Computed values

a Co₂ZnSi(110) slab [#225] (t_film = 7.9 Å) was studied in r2SCAN meta-GGA, where its vacuum work function equals 5.01 eV. The (010) surface of Pd6Ag5Bi [Cmmm] (12.5 Å film) was studied in DFT (PBEsol), where its vacuum work function equals 4.78 eV. Within HSE06 hybrid DFT, a (100)-oriented film of Au₄Cu₅Zn (about 13 Å thick, orientation given in the ordered crystal's axes, with silver in place of the outermost gold) is found to have a vacuum work function of 4.22 eV. Within r2SCAN+SOC, a Pd₄CuAl₃(110) slab [#123] (t_film = 6.4 Å) is found to have a vacuum work function of 4.82 eV.